Calculated properties

MS2 run on Cs2PdPt2Se4 (Fmmm, #69) (remark: doubtful: it includes the strain energy of another functional's geometry) finished: energy of mixing from Cs2Pt3Se4 and Cs2Pd3Se4 in the Fmmm structure = -3.615 meV/atom